DFT results

| crystal | symmetry | system | method | remark | result | experiment |
|---|---|---|---|---|---|---|
| Ge1 Se2 | P4_2/nmc | - | HSE06 | - | theoretical minimum direct band gap 1.033 eV | Ge1 Se2 (P21/c): band gap = 2.5 eV (crystalline) |
| Ce3 O8 Zr1 | C2/m | at 5 GPa | PBEsol | - | d_max from Zr to its first coordination shell 2.243 angstrom; volumetric strain -2.285 % | - |
| Ni1 Zn1 | R-3m | started as CuPt type | PBEsol | doubtful: it includes the strain energy of another functional's geometry | E − E(CsCl-type) 106.6 meV atom⁻¹ | - |
| O14 Sc1 Ta2 Y5 | C2/m | - | PBEsol | doubtful | electron effective mass m* 2.25 m_e | - |
| Cd1 Mg1 O3 Zn1 | P3m1 | +1% biaxial strain in the (0001) plane, other dimensions held | MACE-MPA-0 (machine-learned potential) | without LO-TO splitting | highest optical phonon frequency at Γ 551 cm^-1 | - |
| C1 Si7 | Amm2 | +2.4% biaxial strain in the (100) plane, other dimensions held | r2SCAN | doubtful | strain energy per atom 16.84 meV atom⁻¹ | - |
| In2 S3 | R-3c | +1.6% biaxial strain in the (0001) plane | GW (G0W0@PBE) | doubtful: the step to a band edge, which was taken from another method's bands, may not hold here | theoretical band gap 0.55 eV | unstrained In2 S3 (β, I41/amd): band gap = 2.1 eV (indirect) |
| Ga1 Li2 Pd1 | F-43m | - | optB88-vdW | - | total DOS at the Fermi energy 0.368 states/eV per atom; average vF 8.403 10⁵ m/s | - |
| Cr1 N3 Zr2 | I4/mmm | - | PBE | - | electronic density of states near the Fermi level (within about 0.2 eV) 0.330 states/eV per atom; spin polarization near EF 2.90 %; largest atomic spin magnetic moment 2.726 Bohr magnetons; free-carrier plasma energy averaged over all directions 5.978 eV; ωp (basal plane) 6.825 eV; intraband plasma energy for polarisation parallel to the c axis 3.749 eV | - |
| tetragonal BaO2 | I4/mmm | -1.5% uniaxial strain along [110] | HSE06@PBE | - | theoretical minimum direct band gap 3.914 eV | - |
| MoSSe | P3m1 | - | PW91 | doubtful: it includes the strain energy of another functional's geometry | formation energy from the elements -0.76 eV atom⁻¹ | - |
| Ag1 Cl1 Cs1 F1 | P4/mmm | - | PET-MAD-S 1.6 (machine-learned potential) | without LO-TO splitting | highest optical phonon frequency at Γ 338 cm^-1 | - |